Simulation summary

* gaseous Ir(NMe2)3, name: tris(dimethylamido)iridium: ωB97X-D3(BJ) centre-to-ligand Ir–N distance 1.857 angstrom, angle N-Ir-N 120 deg
* gaseous Ir(Me-amd)(CO)2⁻, doublet, anion of: dicarbonyl(N,N'-dimethylacetamidinato)iridium: ωB97X-D3(BJ) centre-to-ligand Ir–N distance 2.198 angstrom, centre-to-ligand Ir–C distance 1.833 angstrom, angle C-Ir-C 96 deg, minimum bond angle θ(C–Ir–N) 104 deg, largest ∠C–Ir–N 156 deg, angle N-Ir-N 60 deg
* the gas-phase silylation Ir(Me-amd)(CO)2 + SiH4 → Ir(SiH3)(CO)2 + HMe-amd, HMe-amd: N,N'-dimethylacetamidine, Me-amd: N,N'-dimethylacetamidinate: ωB97X-D3(BJ) Ir–N bond distance (reacting bond, first reactant) 2.08 angstrom, Mayer bond order (MBO) of the reactive Ir–N bond in the first reactant 1.02, Hirshfeld charge of Ir in the first reactant 0.06 e, length of the hydrogen–silicon bond that reacts in the second reactant 1.48 angstrom, BO_Mayer(H–Si) of the reacting bond in reactant 2 0.96
* gaseous Ir(NH3)⁻, triplet, in loosely held pieces, anion of: ammineiridium: ωB97X-D3(BJ) Ir–N interatomic distance 3.547 angstrom